| Crystal | Method | Remark | log10 of the forward rate constant in s⁻¹ at 200 °C, per site at unit coverages | log10 of the forward rate constant in s⁻¹ at 300 °C, per site at unit coverages | log10 of the forward rate constant in s⁻¹ at 400 °C, per site at unit coverages |
|---|---|---|---|---|---|
| reaction Ru(EtCp)* + O* → Ru* + cyclo[C(CH2CH3)(O)CHCHCHCH]* on Ru(10-15) | harmonic transition-state theory on r2SCAN+rVV10//rev-vdW-DF2 | the same calculation in rev-vdW-DF2 missed its lab check on barriers; an adsorbate's ring lies on the surface, and has nearly left its metal; the saddle is only one stage's, and another may be higher; the barrier may be far too high, as the path may not begin at the reactant's lowest pose; DFT didn't follow the whole path | -18.1 | -12.7 | -8.9 |